Calculated properties

RS-DDH gives Ca2LaNbO6 [R3] (at 16 GPa) a calculated smallest direct gap of 6.139 eV.
DFT (PBEsol) predicts that Sr$_{2}$OTe [P4/nmm] has a volume of 26.3 Å³/atom.
mBEEF gives Ag$_{4}$LaY [F$\bar{4}$3m] a volume of 22.3 Å³/atom.
r2SCAN meta-GGA predicts that Sc$_{2}$Hf$_{2}$O$_{7}$ [C2/m] (remark: without LO-TO splitting) has a highest zone-center phonon frequency of 924 cm-1.
r2SCAN+rVV10 predicts that PbCd$_{3}$Te$_{4}$ [Cm] has a formation energy of -0.42 eV/atom.
revTPSS predicts that BeZnSn$_{2}$As$_{4}$ [I$\bar{4}$] has a calculated band gap of 0.56 eV.
PET-OMAD-S (machine-learned potential) predicts that HgIn$_{2}$Se$_{2}$ [R$\bar{3}$m] (remark: doubtful: it relaxed to a cell whose proportions differ from the given one's by over 8%; without LO-TO splitting) has a highest zone-center phonon frequency of 219 cm-1.
r2SCAN+D3(BJ) predicts that GeAsSe [Pnna] (+2.25% uniaxial strain along [010], other dimensions held) has a mean distance to the nearest neighbour of 2.399 Å, a shortest distance from As to its first shell of neighbours of 2.463 Å and a longest distance from As to its first shell of neighbours of 2.480 Å.
r2SCAN meta-GGA predicts that LaCo2Sb2 [Fmmm] has a volume of 20.5 Å³/atom.
r2SCAN meta-GGA gives Cd3ZnS3Te [Pm] (-1% biaxial strain in the (010) plane) a volume of 25.8 Å³/atom.
BLYP+D3(BJ) gives Na$_{2}$CsNbO$_{4}$ [I$\bar{4}$2m] (-1% biaxial strain in the (001) plane) a static dielectric constant of 6.2.
DFT (PBEsol) gives trigonal BaSi2 [P-3m1] (+0.75% biaxial strain in the (10-10) plane) a lowest optical phonon at the zone centre (negative if imaginary) of 140.7 cm⁻¹.